Y5Ta2O12 in C2/m; DFT-PBEsol; B0 164 GPa
PbGeSi4 in Cm; DFT-PBEsol; B0 72 GPa
Mg2Cd2TeS3 in Pm; PET-MAD-S 1.6 (machine-learned potential); B0 30 GPa
Zr2TiPt in P4/mmm; PET-OMAD-S (machine-learned potential); B0 123 GPa
Ti2Ru4AgAl3 in P4mm; PET-OMat-S (machine-learned potential); B0 156 GPa
Au2AgAl in R-3m; MACE-MPA-0 (machine-learned potential); B0 84 GPa
Mg3PdGa2Al3 in P-62m; SevenNet-0 (machine-learned potential); B0 68 GPa
Li3Rh6SiGe2 in Immm; DFT-PBEsol; B0 197 GPa
GaAl4AsSb4 in R3m; DFT-r2SCAN; B0 57 GPa
NbNi2Al in P4/mmm; SevenNet-0 (machine-learned potential); B0 190 GPa
Rb2K2CdBi2 in R-3m; DFT-PBEsol; B0 11 GPa
Sc2ZrPdPt2 in C2/c; PET-OMat-S (machine-learned potential); B0 129 GPa